Computed values

Crystal & Symmetry & Functional & Lowest optical phonon at the zone centre (negative if imaginary) [cm⁻¹] \\
\hline
trigonal niobium molybdenum nitride (NbMoN$_{2}$) & P-3m1, trigonal & DFT-PBE & 188.8 \\